## reaction Al(Cp)* → Al* + (Cp)* on Al/Ir-terminated IrAl(110)
rev-vdW-DF2 results
remark: this method missed its lab check
activation barrier from the adsorbed reactant: 1.16 eV
energy of the transition state relative to the gas-phase reactant: -2.18 eV

## gas-phase dissociative ionization e⁻ + Zr(NMe2)2(OH) → Zr(NMe2)(OH) + NMe2⁺ + 2 e⁻
PBE0-D3(BJ)//ωB97X-D3(BJ) results
remark: not checked against measurements; a ground state's spin is unsure; the ion is taken intact, though it has a lower isomer
thermochemical threshold energy at 0 K: 12.60 eV

## antipolar orthorhombic (Pbca) HfO2 with Sn on 6.25% of the cation sites and uncompensated vacancies on 1.56% of the O sites, stress-free, one quasi-random Hf30Sn2O63 cell
GGA-PBEsol results
remark: not checked against measurements
calculated band gap (counting any defect levels): 2.49 eV

## β-phase ZrF4(100), top Zr atom (originally bonded to 6 F) carrying 1 py (py = pyridine), surface area of 1.54 nm² per cell
r2SCAN+rVV10 results
Bader charge of the Zr atom: 2.87 e
total Bader charge of the ligands: 0.17 e
outward displacement of the Zr atom: 0.06 Å
length of the Zr atom's shortest bond to the surface: 2.07 Å
number of the Zr atom's remaining bonds to the surface: 5

## clean NiSi(010) slab (Miller indices referred to the Pnma cell with b shortest), surface Si atom (bonded to 4 Ni and Si, and to I of the adsorbate; 0.1 Å above the adsorbate-free surface's top heavy atom) beside reacted SiH2I2 (split into SiH2 (on Ni and Si), I (on Ni) and I (on Si)), adsorbed at an areal density of 0.89/nm²
PBEsol ΔSCF on r2SCAN+rVV10 geometries results
remark: its lab check passed, but had no case like this; the thin slab distorts; the surface is metastable, as it has a lower form; other products may be lower
core-level Si 2p3/2 binding energy (from the Fermi level, calibrated to one measured line): 99.85 eV
core-level Si 2p3/2 binding-energy shift (relative to the substrate's own line): 0.09 eV

## non-crystalline In–Ga–Zn oxide with [In]:[Ga]:[Zn] = 3:1:2, O atom (bonded to 2 In and 1 Zn; to 3 In and 1 Zn without the defect; 3.89 Å from the defect) at interstitial H (charge +1; as a hydroxyl; nearest metals In at 2.6 Å, In at 2.7 Å, In at 2.8 Å, Ga at 2.8 Å and In at 2.9 Å)
HSE06 on r2SCAN geometries results
remark: such values missed their lab check; a learned potential made the glass
quadrupole coupling C_Q of ¹⁷O: 4.32 MHz

## H interstitial in amorphous In-Zn-O (In:Zn = 2:1), EF at CBM, ½H2 as reference state, 168-atom structure no. 7
HISS results
remark: a learned potential made the glass; not checked against measurements
formation energy at the most stable site (charge +1): -1.02 eV
formation energy at the most stable site (charge -1, counting only the hydride at -1): 0.32 eV

## Ta3AlC2 MAX phase, J ⟂ [11-20] within the (0001) surface plane, single crystal, Fuchs-Sondheimer-type diffuse surfaces with p = 0
r2SCAN + a Boltzmann size-effect model results
remark: not checked against measurements; its bulk resistivity comes from a calculation that missed its lab check
square-wire resistivity at 295 K (5 nm wide): 150 μΩ cm
square-wire resistivity at 295 K (10 nm wide): 88.3 μΩ cm
square-wire resistivity at 295 K (20 nm wide): 56.3 μΩ cm

## beryllium in place of an tantalum atom in amorphous Ta2N, average over sites
RPBE on r2SCAN geometries results
remark: not checked against measurements; a learned potential made the glass; sites were chosen for an easy hop of the host's atom
barrier to hop into a neighbouring Ta vacancy: 0.74 eV

## atomic F adsorbed on amorphous Si2N2O with 1.7 NH2, 3.4 OH and 3.4 NH per nm², areal density of adsorbates: 0.85 nm⁻²
r2SCAN+rVV10 results
remark: one small patch, and a learned potential made the glass; the surface is metastable, as it has a lower form; a bond of the surface opens
deformation energy of the surface: 4.07 eV
interaction energy of the deformed adsorbate and surface: -7.64 eV
nonlocal dispersion term of the adsorption energy: -0.07 eV
zero-point energy change on adsorption: 0.07 eV
highest harmonic wavenumber of the adsorbate: 874 cm-1

## Si–Si bond cleavage by aqueous F⁻ at the (100)-like SiF2-Si edge site of the H-terminated Si10 cage cluster, with 3 extra explicit water molecules and 1 M etchant, via an associative route
ωB97M-V/C-PCM//B3LYP-D4 results
remark: this method missed its lab check; no saddle was found, so a constrained structure stands in for it; in ωB97M-V/SMD it lies below a neighboring minimum, so is no barrier from that side
Gibbs energy of the first transition state relative to the separated reactants (Si-F forms, 25 °C): 34.9 kJ/mol

## shorted thin-film capacitor of wurtzite-structured Al0.75Sc0.25N(0001) with C-terminated TaC(111) as top and bottom electrodes, 8 cation layers, ordered alloy whose minority cations form zigzag chains, rocksalt TaC pseudomorphic to the film, single ferroelectric domain, abrupt junctions
PBEsol on r2SCAN+rVV10 geometries results
remark: the same calculation in r2SCAN+rVV10 missed its lab check; includes any change in the interface's bonding
change in the electron barrier on polarization switching (pointing away from the electrode minus toward it): -0.70 eV